Simulation summary

a Si dangling bond (backed by three Si) near the interface of Al2O3 on Si(001), 0.9 Å into the Si from interface 1, the upper (001) face of Si against Al2O3, total charge 0, reaction: Si-H + NH3 → Si-NH2 + H2
functional: r2SCAN meta-GGA
remark: one path at one site in one model; an end point may not be fully relaxed; the path dips below its start; not checked against measurements
ΔE = E_final − E_initial: -0.60 eV

N dangling bond (backed by two Si and one Ga) near the interface of Si3N4 on the polar faces of Al0.25Ga0.75N, 1.4 Å into the amorphous Si3N4 from interface 1, the metal face, (0001), of Al0.25Ga0.75N against Si3N4, total charge 0, reaction: N-H + H′2 → N-H′ + HH′
functional: RPBE
remark: one path at one site in one model; not checked against measurements
ΔE = E_final − E_initial: 0.00 eV

regular Hf-O bond near the interface of HfO2 on Si(001), 1.7 Å into the amorphous HfO2 from interface 1, the upper (001) face of Si against HfO2, total charge 0, reaction: among the atoms of Hf-O + HF, a step that breaks Si-O, O-Hf, O-H and Hf-F and forms Si-F, O-H and O-Hf
functional: RPBE
remark: one path at one site in one model; an end point may not be fully relaxed; not checked against measurements
ΔE = E_final − E_initial: 1.40 eV

threefold-coordinated Si with two O and one Si neighbours and an unpaired dangling bond, near the SiO2/Si(001) interface (model 2), 0.9 Å into the amorphous SiO2 from interface 1, total charge 0, reaction: Si-F → bare Si + F in a nearby bond
functional: RPBE
remark: one path at one site in one model; the end is hardly a minimum; not checked against measurements
ΔE = E_final − E_initial: 3.11 eV

a regular Ga-O bond near the interface of Al2O3 on GaN(0001), 0.1 Å into the amorphous Al2O3 from interface 1, the Ga face, (0001), of GaN against Al2O3, total charge 0, reaction: among the atoms of Ga-O + HF, a step that breaks Ga-O, Al-F, O-H and Al-F and forms Ga-F, O-H, O-Al and O-Al
functional: HSE06 hybrid DFT
remark: one path at one site in one model; not checked against measurements
ΔE = E_final − E_initial: 1.25 eV

near-interface V_O, SiO2 on the polar faces of GaN, 3.0 Å into the amorphous SiO2 from interface 1, the Ga face, (0001), of GaN against SiO2, total charge 0, reaction: among the atoms of Si-Si + a free H atom, a step that breaks Ga-O and forms Si-H
functional: LC-ωPBE
remark: one path at one site in one model; the start was held apart, and is no minimum; not checked against measurements
ΔE = E_final − E_initial: -0.66 eV

V_O near the interface of amorphous SiO2 deposited on monolayer MoS2, 4.5 Å into the amorphous SiO2 from interface 1, total charge 0, reaction: Si-Si + a free H atom → Si• + H-Si, or a bridge of H
functional: RPBE
remark: one path at one site in one model; may include a change elsewhere in the stack; the start was held apart, and is no minimum; not checked against measurements
ΔE = E_final − E_initial: -0.94 eV

oxygen vacancy (V_O) close to the interface between amorphous Al2O3 and amorphous SiO2, 6.1 Å into the amorphous SiO2 from interface 1, total charge 0, reaction: among the atoms of Si-Si + H2O, a step that breaks O-H and forms Si-H
functional: HSE06 hybrid DFT
remark: one path at one site in one model; may include a change elsewhere in the stack; the start is hardly a minimum; not checked against measurements
ΔE = E_final − E_initial: -3.44 eV